Relaxed structures from a DFT study of Sr on Hf's site next to a vacancy of O in HfO2 (P21/c)

They can include metastable forms and reference structures, such as a clean host or a free molecule. Learned potentials proposed many of the starting structures, and made any amorphous part.

A periodic cell (Hf47O95Sr), relaxed in r2SCAN:
143
Lattice="-4.2421 10.3633 -5.2226 4.2421 10.3633 5.2226 11.0983 -5.1817 -5.2226" pbc="T T T"
Hf 7.771 7.568 -8.903
O 6.133 6.488 -8.036
O 6.494 3.77 -7.871
O 6.668 9.133 -7.728
O 8.534 7.095 -7.058
O 3.364 6.916 -7.005
O 8.449 1.872 -6.896
Hf 5.038 2.787 -6.749
Hf 5.151 7.919 -6.737
Hf -0.018 7.983 -6.742
Sr 7.514 5.191 -6.383
Hf 7.306 0.208 -6.296
Hf 2.198 5.392 -6.318
Hf 2.226 10.564 -6.305
Hf 7.31 10.574 -6.31
O 9.066 -0.824 -6.065
O 9.081 9.581 -6.05
O 3.893 4.311 -6.042
O -1.233 9.429 -5.951
O 3.944 9.486 -6.047
O 10.865 -3.859 -5.367
O 5.72 1.27 -5.351
O 5.727 11.701 -5.352
O 10.903 1.306 -5.327
O 10.98 3.891 -5.253
O 0.622 6.515 -5.33
O 10.801 6.526 -5.299
O 0.627 11.686 -5.328
O 10.856 11.73 -5.321
O 5.683 6.552 -5.246
O 6.11 3.708 -5.075
O 1.12 9.025 -5.118
O 6.274 9.039 -5.116
O 8.034 0.827 -4.386
O 2.917 6.008 -4.403
O 2.934 11.204 -4.4
O 8.047 11.242 -4.415
O -2.157 11.256 -4.426
Hf 4.689 4.964 -4.154
O 8.145 6.034 -4.237
Hf 4.677 10.132 -4.154
Hf 9.764 -0.24 -4.124
Hf 9.762 10.147 -4.126
Hf -0.452 10.162 -4.129
Hf 9.761 15.328 -4.121
Hf 9.827 5.08 -3.934
Hf 6.868 2.358 -3.706
Hf 11.978 2.352 -3.692
Hf 6.876 7.522 -3.707
Hf 1.814 7.555 -3.732
Hf 12.004 7.596 -3.676
Hf 1.765 12.736 -3.707
Hf 6.843 12.739 -3.709
Hf 11.941 12.777 -3.682
O 8.627 3.445 -3.522
O -1.579 13.86 -3.468
O 8.595 -1.734 -3.434
O 3.482 3.452 -3.411
O 3.506 8.618 -3.439
O 8.606 8.643 -3.413
O 3.486 13.798 -3.445
O 8.475 13.861 -3.422
O -1.765 8.866 -3.143
O 5.308 1.25 -2.719
O 10.408 1.269 -2.735
O 0.19 6.432 -2.734
O 5.296 6.425 -2.685
O 0.186 11.617 -2.71
O 5.268 11.609 -2.727
O 10.454 11.572 -2.719
O 5.291 16.8 -2.714
O 10.462 6.473 -2.625
O 5.787 -1.255 -2.495
O 0.696 3.937 -2.507
O 5.811 3.922 -2.494
O 10.934 3.943 -2.487
O 0.704 9.083 -2.533
O 5.789 9.099 -2.504
O 10.92 9.091 -2.477
O 0.727 14.324 -2.503
O 5.764 14.289 -2.502
O 2.518 1.705 -1.806
O 7.612 1.749 -1.781
O 12.71 1.742 -1.83
O 2.481 6.914 -1.803
O 7.59 6.947 -1.753
O 12.755 6.923 -1.781
O 2.473 12.096 -1.783
O 7.579 12.061 -1.814
O 2.499 17.271 -1.799
Hf -0.771 7.812 -1.613
Hf -0.863 2.805 -1.515
Hf 4.243 2.8 -1.534
Hf 9.331 2.804 -1.536
Hf 4.221 7.983 -1.522
Hf 9.314 8.012 -1.492
Hf -0.885 13.218 -1.538
Hf 4.215 13.164 -1.533
Hf 1.319 0.22 -1.084
Hf 1.381 5.353 -1.067
Hf 6.437 5.403 -1.093
Hf 1.294 10.596 -1.096
Hf 6.412 10.57 -1.093
Hf 1.321 15.786 -1.069
Hf 11.574 5.418 -1.032
O 8.184 4.351 -0.857
O 3.087 4.324 -0.816
O 13.274 4.315 -0.805
O 2.989 9.48 -0.81
O 8.139 9.501 -0.793
O 3.041 14.69 -0.809
O 4.867 6.53 -0.103
O 9.964 6.53 -0.082
O 4.839 11.688 -0.121
O 0.259 3.844 0.108
O 5.381 3.84 0.107
O 10.451 3.848 0.098
O 5.326 9.032 0.108
O 10.473 9.03 0.117
O 0.271 14.239 0.138
O 5.353 14.192 0.098
O 0.266 19.403 0.091
O 7.162 6.034 0.829
O 12.271 6.049 0.827
O 2.089 6.059 0.819
O 1.999 11.195 0.82
O 7.166 11.227 0.804
O 2.104 16.471 0.857
Hf 3.832 4.98 1.096
Hf 8.895 4.974 1.084
Hf 3.767 10.156 1.082
Hf 8.897 10.157 1.089
Hf 3.795 15.31 1.059
Hf 6.002 7.562 1.527
Hf 11.114 7.568 1.546
Hf 6.017 12.737 1.522
O 2.565 8.657 1.784
O 7.707 8.655 1.821
O 2.634 13.806 1.782
O 4.426 6.46 2.514
O 4.431 11.629 2.484
O 4.896 9.117 2.707
Hf 3.348 7.999 3.694

A periodic cell (Hf47O95Sr, charge -1, net moment 1 μB), relaxed in r2SCAN:
143
Lattice="-4.2421 10.3633 -5.2226 4.2421 10.3633 5.2226 11.0983 -5.1817 -5.2226" pbc="T T T"
Hf 7.763 7.57 -8.904
O 6.117 6.496 -8.049
O 6.504 3.768 -7.88
O 6.664 9.134 -7.73
O 8.518 7.117 -7.055
O 3.36 6.914 -7.006
O 8.447 1.836 -6.926
Hf 5.045 2.789 -6.753
Hf 5.147 7.922 -6.738
Hf -0.019 7.988 -6.74
Sr 7.507 5.199 -6.369
Hf 7.308 0.211 -6.307
Hf 2.192 5.396 -6.311
Hf 2.219 10.565 -6.301
Hf 7.314 10.577 -6.31
O 9.054 -0.841 -6.054
O 9.085 9.582 -6.058
O 3.89 4.318 -6.045
O -1.207 9.471 -5.993
O 3.937 9.482 -6.041
O 10.864 -3.855 -5.371
O 5.72 1.267 -5.352
O 10.867 1.313 -5.321
O 0.612 6.52 -5.328
O 10.838 6.517 -5.321
O 0.629 11.693 -5.333
O 5.726 11.696 -5.346
O 10.857 11.723 -5.323
O 5.662 6.557 -5.243
O 6.096 3.704 -5.07
O 1.115 9.024 -5.102
O 6.273 9.036 -5.119
O 8.028 0.825 -4.388
O 2.902 6.014 -4.392
O -2.173 11.235 -4.408
O 2.934 11.204 -4.399
O 8.042 11.233 -4.405
Hf 4.681 4.969 -4.154
O 8.133 6.031 -4.215
Hf 4.673 10.123 -4.15
Hf 9.763 -0.233 -4.122
Hf 9.765 10.142 -4.13
Hf -0.458 10.156 -4.124
Hf 9.76 15.327 -4.129
Hf 9.821 5.003 -4.027
Hf 6.861 2.352 -3.707
Hf 11.991 2.363 -3.692
Hf 1.778 7.549 -3.705
Hf 6.883 7.51 -3.71
Hf 11.996 7.576 -3.686
Hf 1.764 12.736 -3.708
Hf 6.843 12.734 -3.708
Hf 11.954 12.761 -3.686
O 8.629 3.415 -3.497
O -1.575 13.847 -3.483
O 8.586 -1.728 -3.428
O 3.481 3.45 -3.416
O 3.489 8.619 -3.431
O 8.606 8.641 -3.42
O 3.49 13.797 -3.445
O 8.477 13.861 -3.424
O -1.714 8.761 -3.267
O 5.301 1.25 -2.722
O 10.414 1.264 -2.726
O 5.294 6.422 -2.684
O 0.17 6.452 -2.714
O 10.452 6.453 -2.672
O 0.194 11.625 -2.721
O 5.271 11.607 -2.726
O 10.431 11.567 -2.718
O 5.29 16.8 -2.716
O 5.788 -1.255 -2.491
O 0.691 3.939 -2.502
O 5.809 3.923 -2.493
O 10.923 3.93 -2.481
O 0.683 9.106 -2.498
O 5.788 9.101 -2.506
O 10.923 9.088 -2.486
O 0.725 14.321 -2.51
O 5.766 14.291 -2.498
O 2.507 1.725 -1.795
O 7.607 1.74 -1.779
O 12.719 1.75 -1.799
O 2.481 6.925 -1.789
O 12.747 6.916 -1.786
O 2.483 12.104 -1.788
O 7.578 12.071 -1.806
O 2.495 17.281 -1.789
O 7.579 6.958 -1.738
Hf -0.873 2.806 -1.518
Hf 4.234 2.811 -1.531
Hf 9.332 2.801 -1.532
Hf -0.822 7.934 -1.509
Hf 4.226 7.986 -1.525
Hf 9.322 7.998 -1.509
Hf -0.883 13.206 -1.545
Hf 4.218 13.168 -1.526
Hf 1.321 0.221 -1.087
Hf 1.347 5.381 -1.075
Hf 6.437 5.403 -1.092
Hf 11.56 5.411 -1.059
Hf 1.316 10.593 -1.086
Hf 6.42 10.567 -1.094
Hf 1.323 15.776 -1.072
O 3.076 4.342 -0.831
O 8.175 4.342 -0.849
O 13.275 4.321 -0.813
O 3.037 9.505 -0.818
O 8.152 9.506 -0.806
O 3.05 14.694 -0.813
O 4.868 6.531 -0.102
O 9.961 6.518 -0.098
O 4.857 11.695 -0.119
O 0.253 3.85 0.109
O 5.372 3.844 0.105
O 10.45 3.843 0.103
O 0.181 9.015 0.092
O 5.35 9.028 0.109
O 10.47 9.017 0.114
O 0.266 14.226 0.129
O 5.351 14.2 0.109
O 0.267 19.402 0.082
O 7.159 6.024 0.836
O 12.265 6.045 0.817
O 2.077 6.053 0.817
O 2.044 11.215 0.821
O 7.167 11.219 0.813
O 2.08 16.43 0.847
Hf 3.82 4.982 1.086
Hf 8.896 4.97 1.085
Hf 8.901 10.15 1.085
Hf 3.784 10.153 1.083
Hf 3.789 15.326 1.083
Hf 6.004 7.559 1.527
Hf 11.117 7.561 1.54
Hf 6.016 12.74 1.522
O 2.605 8.645 1.792
O 7.721 8.636 1.806
O 2.629 13.808 1.789
O 4.428 6.456 2.512
O 4.437 11.628 2.485
O 4.921 9.118 2.708
Hf 3.355 7.999 3.698

A periodic cell (Hf47O95Sr, charge -2), relaxed in r2SCAN:
143
Lattice="-4.2421 10.3633 -5.2226 4.2421 10.3633 5.2226 11.0983 -5.1817 -5.2226" pbc="T T T"
Hf 7.759 7.578 -8.906
O 6.104 6.507 -8.062
O 6.502 3.768 -7.889
O 6.66 9.139 -7.732
O 8.501 7.146 -7.05
O 3.36 6.913 -7.014
O 8.438 1.821 -6.941
Hf 5.047 2.793 -6.756
Hf 5.143 7.927 -6.741
Hf -0.02 7.993 -6.737
Sr 7.497 5.212 -6.375
Hf 7.308 0.216 -6.313
Hf 2.188 5.401 -6.311
Hf 2.211 10.567 -6.297
Hf 7.313 10.58 -6.308
O 9.086 9.588 -6.06
O 9.047 -0.846 -6.05
O 3.886 4.321 -6.048
O -1.201 9.481 -5.996
O 3.93 9.478 -6.036
O 10.866 -3.852 -5.373
O 5.718 1.268 -5.355
O 10.849 1.337 -5.32
O 0.609 6.523 -5.34
O 10.871 6.553 -5.319
O 0.626 11.697 -5.332
O 5.724 11.695 -5.341
O 10.859 11.724 -5.321
O 5.645 6.566 -5.243
O 6.085 3.706 -5.068
O 1.109 9.025 -5.09
O 6.272 9.038 -5.121
O 8.023 0.83 -4.39
O 2.902 6.021 -4.398
O -2.183 11.226 -4.393
O 2.932 11.204 -4.396
O 8.038 11.233 -4.4
Hf 4.675 4.974 -4.155
O 8.118 6.033 -4.215
Hf 9.764 -0.221 -4.125
Hf 9.786 4.941 -4.099
Hf 4.667 10.117 -4.146
Hf 9.766 10.144 -4.131
Hf -0.465 10.15 -4.104
Hf 9.755 15.329 -4.136
Hf 6.855 2.352 -3.707
Hf 11.999 2.366 -3.686
Hf 1.754 7.538 -3.688
Hf 6.883 7.506 -3.714
Hf 11.986 7.564 -3.691
Hf 1.761 12.736 -3.706
Hf 6.839 12.734 -3.706
Hf 11.961 12.753 -3.685
O 8.612 3.408 -3.457
O -1.572 13.841 -3.494
O 8.579 -1.718 -3.427
O 3.48 3.449 -3.418
O 3.484 8.62 -3.425
O 8.605 8.641 -3.425
O 3.49 13.796 -3.445
O 8.47 13.866 -3.425
O -1.696 8.717 -3.304
O 5.297 1.25 -2.724
O 10.413 1.262 -2.717
O 0.219 6.402 -2.734
O 5.296 6.422 -2.684
O 10.456 6.457 -2.689
O 0.195 11.633 -2.725
O 5.271 11.606 -2.724
O 10.416 11.569 -2.719
O 5.291 16.802 -2.722
O 5.787 -1.254 -2.489
O 0.694 3.909 -2.491
O 5.805 3.924 -2.49
O 10.921 3.914 -2.479
O 0.671 9.104 -2.482
O 5.79 9.105 -2.507
O 10.924 9.096 -2.491
O 0.722 14.32 -2.511
O 5.763 14.292 -2.496
O 2.509 1.724 -1.79
O 7.601 1.732 -1.774
O 12.728 1.747 -1.785
O 2.494 6.927 -1.78
O 12.751 6.905 -1.791
O 2.483 12.103 -1.79
O 7.577 12.076 -1.804
O 2.494 17.286 -1.786
O 7.577 6.961 -1.736
Hf -0.879 2.806 -1.519
Hf 4.227 2.819 -1.527
Hf 9.331 2.804 -1.527
Hf 4.224 7.993 -1.526
Hf 9.331 7.985 -1.524
Hf -0.883 13.203 -1.542
Hf 4.212 13.166 -1.524
Hf -0.896 8.05 -1.434
Hf 1.323 0.22 -1.085
Hf 1.321 5.402 -1.089
Hf 6.436 5.405 -1.091
Hf 11.547 5.409 -1.085
Hf 1.299 10.587 -1.075
Hf 6.425 10.565 -1.093
Hf 1.325 15.771 -1.071
O 3.068 4.35 -0.84
O 8.165 4.337 -0.835
O 13.274 4.323 -0.818
O 3.054 9.52 -0.822
O 8.159 9.506 -0.813
O 3.054 14.696 -0.823
O 4.87 6.534 -0.101
O 9.956 6.511 -0.107
O 4.866 11.698 -0.118
O 5.367 3.847 0.105
O 10.447 3.843 0.105
O 0.246 3.86 0.111
O 0.312 9.009 0.139
O 5.36 9.029 0.11
O 10.469 9.009 0.111
O 0.265 14.24 0.129
O 5.352 14.203 0.113
O 0.266 19.404 0.079
O 7.158 6.024 0.84
O 12.261 6.048 0.803
O 2.072 6.05 0.813
O 2.067 11.225 0.823
O 7.17 11.216 0.815
O 2.078 16.418 0.842
Hf 3.81 4.985 1.078
Hf 8.895 4.969 1.087
Hf 8.902 10.146 1.08
Hf 3.786 10.152 1.082
Hf 3.793 15.326 1.095
Hf 6.002 7.56 1.529
Hf 11.12 7.559 1.533
Hf 6.012 12.74 1.525
O 2.632 8.632 1.798
O 7.725 8.632 1.803
O 2.627 13.81 1.794
O 4.43 6.452 2.511
O 4.441 11.619 2.486
O 4.937 9.116 2.713
Hf 3.361 8.001 3.702
